Task: estimate the HISS result for rhombohedral Be₂N₂Zn (space group R3̄m, no. 166).
Answer: band gap calculated with HISS 2.18 eV and calculated HISS minimum direct gap minus fundamental gap 1.42 eV

Task: estimate the r2SCAN+rVV10 result for rhombohedral LiS₇Zr₄ (space group R3m, no. 160).
Answer: ω_p (E ∥ b) 3.90 eV, plasma frequency for light polarized along c 0.06 eV and ħω_p (largest principal component) 3.90 eV

Task: estimate the DFT-r2SCAN result for tetragonal CaLaN₄NbZn (space group I4̄, no. 82).
Answer: ΔH_f -1.1 eV per atom

Task: estimate the DFT-r2SCAN result for the orthorhombic AuGdO₆Ti₂ (012) surface (space group Pmc2₁, no. 26).
Answer: surface energy 1.0 J/m^2